Formula; Symmetry; System; Functional; Result
LaSrC₄; I4₁/amd; -; DFT-r2SCAN; K0 74 GPa
Na16In4SiTe12; I23; -; DFT-HSE06; "computed smallest direct band-gap energy Eg,dir 2.02 eV; crystallographic density Dx 3.95 g/cm³; energy relative to competing phases 50 meV/atom"
WMg₃O₆; R3; temperature: 300; Boltzmann equation in PET-MAD, on a structure that the potential relaxed and DFT didn't; "average lattice thermal conductivity at 300 K from the Boltzmann transport equation with a machine-learned potential 6.44 W/m-K; lattice thermal conductivity along the most conductive direction at 300 K from the Boltzmann transport equation with a machine-learned potential 6.61 W/m-K; κL along the lowest-κ direction at 300 K (MLIP, BTE) 6.10 W/m-K; ratio of κL along the most conductive direction to that along the least conductive at 300 K (Boltzmann transport, ML interatomic potential) 1.08; mean phonon thermal conductivity κph at 300 K for isotopically pure material (Boltzmann transport, machine-learned force field) 6.49 W/m-K; phonon ⟨Γ/ω⟩ at 300 K (MLIP, BTE) 1.77 %"
W₄Sn₃S₁₁; P3; -; DFT-HSE06; computed energy gap 1.7 eV